Calculated properties

Q: What does r2SCAN meta-GGA give for Al substituting for Si at the Σ5 (310)[001] symmetric tilt grain boundary in fluorite CoSi2 (one solute atom per 0.89 nm²) (remark: not checked against measurements)?
A: The segregation energy at the most stable site, relative to a substitutional site in bulk CoSi$_{2}$ (negative = favorable segregation) is -0.63 eV.

Task: estimate the r2SCAN meta-GGA result for B-for-Si substitution at the Si-terminated CoSi$_{2}$(111)/Ta-terminated TaN(0001) (WC-type) CSL interface (substituting on the most open Si site, one solute atom per 0.86 nm², matched at 7:12 surface cells, rotated by 10.9°, TaN strained by -2.2% and -2.2%) (remark: not checked against measurements; an idealized interface, with no sites tried inside the TaN).
Answer: ΔE$_{seg}$ from a substitutional site in bulk CoSi$_{2}$ (negative = attractive) -0.94 eV